DFT results

Zr$_{3}$V$_{2}$C$_{3}$N$_{2}$ [I4/mmm] by HSE06 → volume 11 Å³/atom
Sc$_{3}$CoPt$_{2}$ intermetallic [P4/mmm] by LDA → volume 16 Å³/atom